First-principles data

Crystal & Space group & Theory & Result \\
\hline
CaMg2Ga2N4 & Cm & Boltzmann equation in the hybrid HSE06 & relative coherence contribution to the lattice thermal conductivity at room temperature (HSE06) 2.31 %; lattice thermal conductivity anisotropy ratio κ_max/κ_min at room temperature (BTE, HSE06) 1.92; LTC in the most thermally resistive direction at room temperature from the phonon Boltzmann equation at the HSE06 level 7.46 W/(m·K); mean fractional phonon linewidth ⟨Γ/ω⟩ at room temperature from HSE06 1.3 %; average lattice thermal conductivity at room temperature from the Boltzmann transport equation (HSE06) 10.31 W/(m·K) \\
SrCoGa4 & Pmma, #51 & r²SCAN & mean atomic volume 18.4 Å3/atom \\